Calculations on the etch step (*Si)3SiH + CF2(g) → (*Si)2SiH-CF2-*Si (CF2 inserting into the Si-Si back bond) on mono-H-terminated Si(111), one H per top-layer Si (1.15 nm² surface cell) with HSE06-D3(BJ)//r2SCAN+rVV10 (remark: r2SCAN+rVV10 missed its lab check on barriers) yield an activation barrier (from the adsorbed state) of 0.65 eV, a transition-state energy (relative to the separated reactants) of 0.54 eV, a reverse barrier of 1.66 eV and an overall barrier (largest rise from any state to a later one) of 0.65 eV.
Calculations on the reaction O-SiMe2(NMe2)* + N2H4 → O-SiMe2(NHNH2)* + HNMe2 (co-reactant's ligand exchange; following O-H* + SiMe2(NMe2)2 → O-SiMe2(NMe2)* + HNMe2; the grafted Si is bonded to one O of the surface) on SiO2(101) surface (α-cristobalite) bearing 4.9 OH/nm² as single silanols (1.63 nm² surface cell) with ωB97M-V//r2SCAN+rVV10 (remark: r2SCAN+rVV10 missed its lab check on barriers; a higher saddle may lie on the way) yield an activation barrier (from the adsorbed state) of 1.31 eV, a transition-state energy (relative to the separated reactants) of 0.52 eV and a reverse barrier (from the adsorbed products) of 0.67 eV.